| Crystal | Symmetry | Case | Functional | Remark | Result |
|---|---|---|---|---|---|
| the gas-phase silylation SiHCl3 + SiHCl3 → SiHCl2SiCl3 + HCl | - | - | r²SCAN-D4//ωB97X-D3(BJ) | not checked against measurements | reaction enthalpy ΔHr (298 K) 97.7 kJ/mol |
| NaCl-type Al0.67Sc0.33N with 2.08% Mg and 2.08% Hf substitution on the cation sublattice | - | zero pressure, one Al30Sc16HfMgN48 SQS | r²SCAN+rVV10 | - | effective coordination number (ECN) of Hf 5.9; mean Hf bond length 2.140 Å; effective coordination number (ECN) of N 5.8; mean N bond length 2.104 Å |
| ruthenium (10-11) surface with adsorbed HCOO | - | A = 0.93 nm² | rev-vdW-DF2 | - | surface work function at 1.1 adsorbates/nm² 4.89 eV; adsorbate Bader charge, averaged over the adlayer, at 1.1 adsorbates/nm² -0.58 e; surface work function at 2.2 adsorbates/nm² 4.62 eV; adsorbate Bader charge, averaged over the adlayer, at 2.2 adsorbates/nm² -0.57 e; surface work function at 3.2 adsorbates/nm² 4.37 eV; adsorbate Bader charge, averaged over the adlayer, at 3.2 adsorbates/nm² -0.58 e |
| Si(100)(2×1)-H, one H atop each dimer atom | - | etch step (*Si)SiF3 + H2O(g) → *SiH + SiF3(OH)(g) (H2O breaking the last Si-Si back bond; once the site has reacted with 2 HF), cell area 1.18 nm² | rev-vdW-DF2//r²SCAN+rVV10 | not checked against measurements | pre-reaction adsorption energy, negative for a bound state -0.22 eV; ΔE_rxn (separated reactants → separated products) -1.03 eV; reaction energy before product desorption, relative to the separated reactants -1.36 eV; reaction energy of the product desorption step 0.32 eV |
| Zr-doped zinc-blende GaN (18.8% of cation sites) with 6.25% compensating cation vacancies | - | zero pressure, one Ga36Zr9N48 SQS | r²SCAN+rVV10 | - | volume per cation 23.70 Å^3 |
| aluminum | Fm-3m | freestanding [100]-oriented nanowire, 0.55 nm in diameter,, longitudinal transport at 300 K, 6 atoms per period | r2SCAN meta-GGA | not checked against measurements; partly reconstructed from the ideal cut | ballistic electrical conductance for a chemical potential shift of -0.2 eV 5.00 G₀; ballistic electrical conductance for a chemical potential shift of -0.1 eV 5.00 G₀; ballistic electrical conductance for a chemical potential shift of +0.1 eV 5.03 G₀; ballistic electrical conductance for a chemical potential shift of +0.2 eV 5.55 G₀ |
| gas-phase reaction Cr(CO)5(thf) → Cr(CO)4(thf) + CO | - | thf: tetrahydrofuran | ωB97M-V//PBE0-D3(BJ) | this method missed its lab check | reaction enthalpy for bond cleavage at 298 K 123.8 kJ/mol; Gibbs free energy change of the reaction at 298 K and 1 bar 78 kJ/mol; Gibbs free energy change of the reaction at 500 K and 1 bar 46 kJ/mol; Gibbs free energy change of the reaction at 700 K and 1 bar 13 kJ/mol |
| Mo atom occupying an Ta site in amorphous Ta50N32O18 | - | mean across local environments, one per site | PBEsol on r²SCAN geometries | not checked against measurements; a learned potential made the glass | substitution energy with bulk Mo and bulk Ta as reference states 0.70 eV |
| gas-phase abstraction Co(tmeda)Cl2 + H → Co(CH3N(CH2)CH2CH2N(CH3)CH3)Cl2 + H2 | - | tmeda: tetramethylethylenediamine | ωB97M-V//ωB97X-D3(BJ) | spin-contaminated | Eckart tunnelling correction κ for the highest-energy TS at 100 °C 8.2; Eckart tunnelling correction κ for the highest-energy TS at 200 °C 3.2; Eckart tunnelling correction κ for the highest-energy TS at 300 °C 2.1; Eckart tunnelling correction κ for the highest-energy TS at 400 °C 1.7 |
| amorphous InGaZnO4 | - | Zn atom (neighbours O at 1.91, 1.99, 2.04 and 2.13 Å; nearest metal Ga at 2.91 Å; 2.12 Å from the defect) at an O vacancy (charge +2; the missing O was bonded to 2 In and 2 Zn; nearest metals Zn at 2.1 Å, In at 2.3 Å, In at 2.4 Å, Zn at 2.6 Å and Ga at 3.2 Å) | HSE06 on r²SCAN geometries | such values missed their lab check; a learned potential made the glass; the sign means little, as η is near 1 | nuclear quadrupole coupling constant C_Q of ⁶⁷Zn 25.1 MHz; quadrupolar asymmetry parameter ηQ 0.96 |
| amorphous 1:3:2 indium-gallium-zinc oxide | - | O atom (neighbours Ga at 1.82 Å (which has 5 O), Zn at 1.91 Å (4 O), Zn at 2.07 Å (5 O)), non-defective cell, melt-quench realization 4, spectrum broadened by 1 eV, photon energies calibrated using the experimental ZnO peak | r²SCAN with a full core hole | such values missed their lab check; a learned potential made the glass | O K-edge absorption threshold (taken at a cross-section of 0.25 Mb) 532.13 eV; center of mass of the O K-edge XAS spectrum between 528 and 548 eV 538.65 eV; 1st peak energy in O K-XANES (of 4 peaks) 534.5 eV; absorption peak position E_peak at the O K edge (peak 2 of 4) 537.0 eV; oxygen K-edge NEXAFS peak position (3rd peak out of 4) 539.4 eV; position of the 4th of 4 absorption peaks at the O K edge 546.7 eV |
| elementary step CNH* + * → CN* + H* on Mo(110) | - | - | optB88-vdW//rev-vdW-DF2 | the same calculation in rev-vdW-DF2 missed its lab check | ETS − EIS, with the adsorbed reactant as initial state 0.97 eV |
| gaseous CF2CFCF2 | - | name: pentafluoroallyl radical | PBE0-D3(BJ)//ωB97X-D3(BJ) | this method's mean absolute error is over its lab check's limit | EA_ad 1.16 eV |
| aqueous conversion of [Ba(NH3)(OH)(H2O)6]⁺ (distorted square antiprismatic, singlet) to [Ba(NH3)(OH)(H2O)5]⁺ (capped octahedral, singlet) | - | balancing H2O in the liquid state | ωB97M-V/SMD//B3LYP-D4 with no outer waters | not checked against measurements | standard Gibbs free energy change at 25 °C 7.9 kJ/mol |
| pristine β-Si3N4(0001) | - | Cl atom (bonded to Al, and to Si of the surface) of intact adsorbed AlMe2Cl, adsorbate coverage of 0.67 per nm² | r²SCAN ΔSCF on r²SCAN+rVV10 geometries | not checked against measurements; the surface is metastable, as it has a lower form; at best metastable, as a reacted form is lower | core-level Cl 2p3/2 binding-energy shift (relative to Cl bonded to Al in gaseous AlMe2Cl) 1.12 eV; initial-state part of the Cl 2p3/2 shift (relative to Cl bonded to Al in gaseous AlMe2Cl) 2.72 eV; final-state (screening) part of the Cl 2p3/2 shift (relative to Cl bonded to Al in gaseous AlMe2Cl) -1.60 eV |
| HfO2:(Lu,Nb) in the polar Pca2₁ phase, on 12.5% and 12.5% of cation sites respectively | - | cell relaxed to zero stress, single Hf24Lu4Nb4O64 SQS, all units switched together through Pbcm, oxygen penetrating the cation planes | r²SCAN+rVV10 | - | transition-state cell volume normalized per cation site 32.57 Å^3; computed E_gap (at the transition state) 3.4 eV |
| zinc-blende Ge0.5Si0.5 | F-43m | substitutional rhenium on the germanium site (Re_Ge), ordered cell, defect charge -1, defect density 1e20 cm⁻³, scattering by free carriers not included | r²SCAN + T-matrix and Boltzmann transport | this method missed its lab check on dopants that give free carriers; the real, disordered material conducts heat much less well | lattice thermal conductivity suppression (1 − κL/κL,0) at 300 K 62 %; excess thermal resistivity at 300 K 13 m K/kW |
| WAl5 | P6322 | (10-11) facet, outer planes as cut: Al/Al/Al/Al at depths of 0.0/0.3/0.6/1.0 Å, number 3 by rising energy of 3 such terminations, which differ deeper down | r²SCAN+rVV10//rev-vdW-DF2 | not checked against measurements | electron work function 4.3 eV |
| Br⁻ production by DEA to gas-phase WCl4Br with WCl4 as the neutral fragment | - | - | ωB97M-V//ωB97X-D3(BJ) | not checked against measurements | 0 K thermochemical limit for the reaction -1.30 eV |
| α-Al2O3 | R-3c | interstitial Cr | r2SCAN meta-GGA | - | Q_Bader(Cr), q = +2 1.19 e; Q_Bader(Cr), q = +1 0.67 e; Q_Bader(Cr), q = 0 0.12 e |
| single gas-phase pair of neutral Cr and Pt atoms | - | lowest electronic state found, classical scattering, repulsive part of the potential, vs. center-of-mass energy | scalar-relativistic PBE0 | not checked against measurements | diffusion cross section at 100 eV 4.14 Å²; diffusion cross section at 300 eV 2.70 Å²; diffusion cross section at 1000 eV 1.56 Å²; diffusion cross section at 3000 eV 0.860 Å² |
| gas-phase ion-pair formation e⁻ + Nb(NtBu)(NEt2)2 → Nb(NEt2)2⁺ (rearranged) + NtBu⁻ + e⁻ | - | - | PBE0-D3(BJ)//ωB97X-D3(BJ) | not checked against measurements | 0 K thermochemical limit for the reaction 10.41 eV |
| gas-phase reaction Mo(OEt)6 + NH3 → Mo(NH2)(OEt)5 + EtOH | - | - | PBE0-D3(BJ) | - | magnitude of the imaginary frequency at the transition state 821 cm⁻¹; N-H distance of the breaking bond at the TS 1.310 Å; Mo-O distance of the breaking bond at the TS 2.274 Å; forming O-H bond length in the transition state 1.148 Å; forming Mo-N bond length in the transition state 2.183 Å |
| free-standing ZrO2 slab (parent phase: tetragonal P42/nmc, orientation: (100), cation layers: 7) | - | indexed with a = 3.6 Å, b = 3.6 Å, c = 5.2 Å, no adsorbates | PBEsol on r²SCAN+rVV10 geometries | not checked against measurements | γ_surf (mean of both faces) 1.4 J m-2; energy measured from that of the bulk P21/c monoclinic structure 541.9 meV per cation; parent-crystal ΔE vs. bulk monoclinic (P21/c) 78.7 meV per cation; magnitude of the vacuum potential step across the slab 0.01 eV |